Calculated properties

According to r2SCAN ΔSCF, an In atom (neighbours O at 2.12, 2.12, 2.16, 2.17, 2.18 and 2.26 Å; nearest metal In at 3.10 Å) in amorphous In-Zn oxide (In:Zn = 2:1) (defect-free, quenched sample 4) (remark: not checked against measurements; a learned potential made the glass) has a core-level In 3d binding-energy shift (relative to its element's mean in the defect-free film) of -0.32 eV.